Calculated properties

[MS2] Ga8Se5Te2S, sheet (remark: doubtful: it includes the strain energy of another functional's geometry): ΔE_mix vs. isostructural 2D Ga8Se5S3 and 2D Ga8Se5Te3 = 3.049 meV atom⁻¹